DD-PBE0 on HSE06 geometries predicts that an Os_{Ga} center in zincblende gallium arsenide (F-43m, no. 216) (charge 0, spin 1/2, about C3v symmetry, nucleus: As with 4 Ga at 2.45 Å, 6.12 Å from the atom with the most spin, mean of 3 alike) (remark: sensitive to the k-mesh; the isotropic part lacks core polarization) has an A_iso(⁷⁵As) of 60.4 MHz and a ⁷⁵As dipolar hyperfine coupling A_dip (A∥ = A_iso + 2A_dip) of 2.62 MHz.